Simulation summary

Formula & Symmetry & System & Theory & Remark & Result \\
\hline
trigonal Hf1 S2 Se2 W1 & P3m1 & - & optB88-vdW & - & density of states N(E) averaged over approximately E_F ± 0.4 eV 0.183 states/eV per atom \\
tetragonal Ga1 Zn1 & P4/mmm & in the AgZn lattice & PET-MAD-S 1.6 (machine-learned potential) & - & softest optical mode frequency at q = 0 (negative if unstable) 140.7 cm-1 \\
tetragonal As2 In3 P1 & I-4m2 & - & r²SCAN & - & mass density 5.278 g/cm3; nearest-neighbor distance averaged over all atoms 2.606 Å \\
rhombohedral Al1 In1 O3 & R32 & biaxially strained by +1% in the (0001) plane, cell otherwise fixed & revPBE+D3(BJ) & - & electron band mass 0.25 m_0 \\
cubic Fe1 O6 Sr2 Zr1 & Fm-3m & - & r²SCAN & doubtful & nearest-neighbor distance averaged over all atoms 2.078 Å; lattice constant a 7.882 Å; average of the 6 shortest interatomic distances from the Zr site 2.064 Å \\
rhombohedral C1 Ge1 Hf1 Sn1 & R3m & at 1 gigapascals & GGA-PBEsol & - & density of states N(E) averaged over approximately E_F ± 0.2 eV 0.397 states/eV per atom; avg. Fermi velocity v_F 7.196 10⁵ m/s \\
tetragonal Hf1 O4 Zr1 & P-4m2 & in the HfTiO4 lattice & GGA-PBEsol & - & softest optical mode frequency at q = 0 (negative if unstable) 139.5 cm-1; mean high-frequency relative permittivity 5.406; long-wavelength refractive index n_∞ averaged over polarisation directions 2.325; birefringence n_∥ − n_⊥ relative to the optic axis -0.041 \\
Ge1 Se4 Sn1 & - & two-dimensional crystal & LDA & - & ionisation energy 5.85 eV \\